freestanding (-111)-oriented monoclinic HfO2 (P21/c) thin film with a thickness of 6 cation layers, 2×1 cell, bare, doped with 1 Si for Hf per 87 Å² cell, dopants in the outermost cation layer by PBEsol on r2SCAN+rVV10 geometries (remark: not checked against measurements) → solution energy (taking up α-cristobalite and giving off monoclinic HfO2) 0.979 eV per Si, change on doping in the vacuum-level step (face near the dopants minus far face) 0.42 eV
a free-standing (101) film of 6 cation layers cut from tetragonal (P42/nmc) ZrO2, indexed on a 3.6 × 3.6 × 5.2 Å cell, bare, doped with 1 Si for Zr per 45 Å² cell, dopants in the middle layers by PBEsol on r2SCAN+rVV10 geometries (remark: not checked against measurements) → solution energy (taking up α-cristobalite and giving off monoclinic ZrO2) 0.791 eV per Si, magnitude of the change on doping in the vacuum-level step 0.08 eV